Formula  System  Method  Remark  Binding energy (positive if bound) relative to 2 separate atoms of interstitial H 4.3 Å into the amorphous Si3N4 (Fermi level at mid-gap of Si) [eV]  Binding energy (positive if bound) relative to 2 separate atoms of interstitial H 4.3 Å into the amorphous Si3N4 (Fermi level at the CBM of Si) [eV]
near-interface N vacancy complexed with 2 H atoms at Si3N4/Si(001)  z = 0.3 Å into amorphous Si3N4, with z = 0 at interface 1  DFT (r2SCAN)  one site in one model; the defect moves or rebonds away from this site; not checked against measurements  3.17  3.31